Calculated properties

When CrTbTeO6 in P-31c, No. 163 (element: Cr) is calculated with r2SCAN+U+V, the mean r2SCAN linear-response U is 6.05 eV and the mean linear-response V (metal–ligand, r2SCAN) is 1.01 eV.